Computed values

[LDA+U] beta-FeP4, (0 0 1) face, 19.2 Å thick film (remark: doubtful: it includes the strain energy of another functional's geometry): surface energy γ = 1.3 J m⁻²
[GGA-PBEsol] Mg2SnZnO4 (P4/mmm): crystal density = 5.311 g/cc, mean NN distance = 2.262 Å, a-axis length = 4.523 Å, c = 4.534 Å, mean interatomic distance between magnesium and its 6 nearest neighbouring atoms = 2.263 Å, mean interatomic distance between tin and its 6 nearest neighbouring atoms = 2.263 Å
[r²SCAN] trigonal SrGaAl2Si (P-3m1), (11-20) face, 4.2 Å thick film (remark: doubtful: it includes the strain energy of another functional's geometry): surface energy γ = 0.9 J m⁻²
[SevenNet-0 (machine-learned potential)] monoclinic Sn2SiGeO8 (Pm): G_VRH = 102.6 GPa, aggregate Young's modulus Y (VRH) = 265.1 GPa, largest normal-mode wavenumber at the simulation cell's Brillouin-zone center = 813.5 cm-1, enthalpy of mixing ΔH_mix from the Pmn21 end members SnSiO4 and SnGeO4 = 1.995 meV atom⁻¹
[WC] tetragonal InBi (P4/nmm), (1 0 0) face, 9.9 Å thick film: vacuum work function = 4.0 eV
[vdW-DF-C09] trigonal Hf2ZrS6 (P-3m1), arsenic dopant on a sulfur site (site 1 of 3), on 1 of 24 sublattice sites (remark: doubtful: it includes the strain energy of another functional's geometry): energy of substitution = 2.9 eV
[r²SCAN] FeB-type TiSi, neutral titanium vacancy, supercell size: 32 atoms: mean density of states in a window of roughly ±0.4 eV centred on EF = 0.456 states/eV per atom
[HSE06@PBE] monoclinic In3GaS4 (Cm): calculated min. direct gap = 1.538 eV
[HSE06@PBE] rutile SnO2 (P42/mnm), (100) surface, 11.9 Å film: calculated E_gap = 2.9 eV [measured: bulk SnO2 (P42/mnm): band gap = 3.47 eV (298 K)]
[r²SCAN] monoclinic NaBiTi2O6 (C2/m), nitrogen dopant on an oxygen site (3-fold site), on 1 of 18 sublattice sites (remark: doubtful: it includes the strain energy of another functional's geometry): energy of substitution = 5.1 eV
[GGA-PBE] rhombohedral Ga6P5As (R3), lead dopant on a gallium site (site 3 of 4), on 1 of 12 sublattice sites (remark: doubtful): net spin magnetic moment per cell = 0.243 μ_B, maximum local spin moment = 0.029 μ_B
[GGA-PBEsol] CdHg2S3 (P3m1), Sb substituting for Hg (site 1 of 2), 1 in 8: a-axis length = 4.180 Å, c = 10.29 Å, average bond length at the dopant site (4 nearest neighbors) = 2.658 Å, change in average atomic volume = 2.639 %
[r²SCAN] monoclinic InGa2AlP4 (Cm), (0 1 0) face, 3.9 Å thick film: surface energy γ = 0.6 J m⁻²
[PET-OMAD-S (machine-learned potential)] tetragonal RhAuPb4 (I422), (1 0 0) face, 7.0 Å thick film: surface energy γ = 0.4 J m⁻²
[GGA-PBEsol] rutile TiO2, neutral titanium vacancy, supercell size: 24 atoms (remark: doubtful: the moment doesn't fit the electron count, so bands are partly filled on this k-mesh): calculated largest energy gap near the Fermi level = 1.903 eV, calculated energy gap between occupied and unoccupied states = 0.000 eV [measured: undoped TiO2 (rutile, P42/mnm): band gap = 3.0 eV (bulk)]
[TPSS] rhombohedral GeSb2STe3 (R3m): calculated largest energy gap near the Fermi level = 0.219 eV, calculated energy gap between occupied and unoccupied states = 0.219 eV
[GGA-PBEsol] tetragonal MoAs (I41md), phosphorus dopant on an arsenic site, +0.5% equibiaxial strain parallel to (001), P doping level 5.56%: a-axis length = 3.343 Å, c = 11.38 Å, average bond length at the dopant site (6 nearest neighbors) = 2.473 Å, change in average atomic volume = -0.463 %
[LDA] CsCl-type LiHg, neutral mercury vacancy, supercell size: 32 atoms: mean density of states in a window of roughly ±0.4 eV centred on EF = 0.314 states/eV per atom
[GGA-PBEsol] Pd (Fm-3m), (001) surface, 5.9 Å film: surface energy γ = 1.9 J m⁻² [measured: Pd (fcc, Fm-3m): mean surface energy = 2.1 J/m²]
[GGA-PBEsol] hexagonal Ag2O: mean density of states in a window of roughly ±0.2 eV centred on EF = 0.627 states/eV per atom, average Fermi velocity = 3.877 10⁵ m/s
[SevenNet-l3i5 (machine-learned potential)] trigonal Au2Cu (P-3m1), zinc dopant on a copper site, on 1 of 9 sublattice sites: energy of substitution = -0.6 eV
[GGA-PBE] tetragonal MgHg2 (I4/mmm), (1 1 0) face, 11.1 Å thick film: surface energy γ = 0.3 J m⁻²
[HSE06@PBE] trigonal Al2AsSb (P3m1), (11-20) face, 8.4 Å thick film: calculated min. direct gap = 1.897 eV
[HSE06@PBE] orthorhombic InGaPAs (Pmm2): calculated largest energy gap near the Fermi level = 0.957 eV, calculated energy gap between occupied and unoccupied states = 0.957 eV